rhombohedral CsOsF6 [R-3m, #166] | mBEEF | magnetic moment per atom 0.4 μ_B/atom
CsCl-type PdAl, substitutional Cu impurity at the Al site (Cu_Al), substitution level 1/16 | GGA-PBEsol (remark: doubtful) | ΔE_sub 0.8 eV
tetragonal Ti2In5 [P4/mbm, #127], substitutional Ag impurity at the In site (Ag_In) (site 1 of 2), substitution level 1/20 | PET-OMat-S (machine-learned potential) | ΔE_sub 0.3 eV
tetragonal SrLa4Ag5 [P4/mmm, #123], (110) surface plane, 5.3 Å thick layer | r²SCAN | average nearest-neighbor distance 3.057 Å | slab thickness d between the centres of the outermost atoms 2.926 Å | smallest interatomic separation 2.992 Å
tetragonal WPt6Zn [P4/mmm, #123], neutral Zn vacancy defect (Vac_Zn), 32-atom supercell, referenced to the pure elements | r²SCAN | formation energy 1.8 eV
Si3C [P-3m1], neutral Si vacancy (next to 4 Si), 32-atom cell, Si-rich | PET-MAD-S 1.6 (machine-learned potential) | formation energy 0.6 eV
TiIrSi [Pnma] | BLYP (remark: doubtful: the average over energy may be far from the value at the Fermi level itself, and can even change the other way) | DOS within ~0.4 eV of EF 0.668 states/eV per atom
MgMoO4 [Cmcm], neutral Mo vacancy, 36-atom cell | r²SCAN-L | M_tot per cell 2 Bohr magnetons | highest spin moment of any atom 0.742 Bohr magnetons
cubic KNa2P [Fm-3m, #225] | GGA-PBEsol (remark: without LO-TO splitting) | ω_max(Γ) 169 1/cm
trigonal KGeVCl6 [P312, #149], (11-20) surface plane, 9.8 Å thick layer | GGA-PBEsol | vacuum work function 5.3 eV
monoclinic Bi3Sb3Se2Te7 [Cm, #8], substitutional As impurity at the Se site (As_Se) (next to 1 Bi and 2 Sb), substitution level 1/6 | r²SCAN+D3(BJ) | cell parameter a 22.17 Å | cell parameter along the b axis 4.262 Å | lattice parameter c 10.62 Å | average distance from the dopant site to its 3 nearest neighbors 2.768 Å | volumetric strain based on volume per atom -1.076 %
double perovskite La2NiTiO6, (010) surface plane, 11.1 Å thick layer | GGA-PBEsol | specific surface energy 1.2 J/m2
tetragonal SrScIn [P4/nmm, #129], (100) surface plane, 9.8 Å thick layer | GGA-PBEsol | DOS within ~0.2 eV of EF 0.881 states/eV per atom
ScPt2In [P4/mmm], (110) surface, 7.3 Å film | HSE | vacuum work function 4.3 eV
orthorhombic CsYbI3 [Pnma, #62], (001) surface plane, 8.3 Å thick layer | GGA-PBEsol | conduction band minimum below the vacuum level 2.6 eV
δ-WC, substitutional Cd impurity at the W site (Cd_W), substitution level 1/18 | OFR2 | DOS within ~0.4 eV of EF 0.224 states/eV per atom
hexagonal Ta4SnC2P [P-6m2, #187], (11-20) surface plane, 8.1 Å thick layer | vdW-DF2 | vacuum work function 4.6 eV
cubic CaMgAgGa [F-43m, #216] | r²SCAN+SOC (remark: doubtful: it includes the strain energy of another functional's geometry) | formation energy from the elements -0.3 eV/atom
okayamalite (Ca2B2SiO7), substitutional Bi impurity at the Ca site (Bi_Ca), substitution level 1/8 | r²SCAN (remark: doubtful: the cell isn't fully relaxed) | M_tot per cell 1 Bohr magnetons | highest spin moment of any atom 0.217 Bohr magnetons
tetragonal Mg5AgIn4 [P4/mmm, #123] | r²SCAN-L | DOS within ~0.2 eV of EF 0.379 states/eV per atom
Cd5S3Te2 [Cm], neutral S vacancy (site 2 of 3), 30-atom cell, from the pure elements | PET-MAD-S 1.6 (machine-learned potential) | formation energy 3.0 eV
orthorhombic NaAgN2O4 [Fdd2, #43], (100) surface plane, 9.6 Å thick layer | r²SCAN | average nearest-neighbor distance 1.513 Å | slab thickness d between the centres of the outermost atoms 8.140 Å | smallest interatomic separation 1.249 Å
tetragonal Y2GaSi2 [P4/mbm, #127], neutral Y vacancy defect (Vac_Y), 30-atom supercell, referenced to the pure elements | HSE (remark: doubtful: it includes the strain energy of another functional's geometry) | formation energy 3.7 eV
tetragonal ZrSe2 [P4/nmm, #129], substitutional Bi impurity at the Se site (Bi_Se) (8-fold site), substitution level 1/16 | r²SCAN+D3(BJ)+SOC | ΔE_sub 2.8 eV
orthorhombic MgSeO4 [Pnma, #62], substitutional Zn impurity at the Mg site (Zn_Mg), substitution level 1/8 | GGA-PBEsol | ΔE_sub 3.1 eV
Ba2SrGa [P4/mmm], (110) surface, 14.5 Å film | MS-PBEl | vacuum work function 2.4 eV
cubic V [Im-3m, #229], substitutional Ti dopant (Ti_V), with 3.12% titanium | r²SCAN-L | DOS within ~0.4 eV of EF 1.689 states/eV per atom
monoclinic MgCd2Cl6 [C2/m, #12], 2D slab, 3 layers thick | HSEsol | conduction band minimum below the vacuum level 3.7 eV
rhombohedral Ca5Y3S8 [R-3m, #166], neutral interstitial N atom (N_i), 32-atom supercell, referenced to the pure elements | MACE-MPA-0 (machine-learned potential) | formation energy 0.8 eV
rhombohedral CdAt2 [R-3m, #166], 2D slab, 4 layers thick | PBEsol+D3 | directionally averaged hole effective mass (harmonic mean) 0.544 m_0
rock-salt TaC [Fm-3m] | HSE12 | DOS within ~0.4 eV of EF 0.254 states/eV per atom
trigonal MgCd2HgTe4 [P3m1, #156], (11-20) surface plane, 9.2 Å thick layer | HSE | average nearest-neighbor distance 2.770 Å | slab thickness d between the centres of the outermost atoms 7.378 Å | smallest interatomic separation 2.728 Å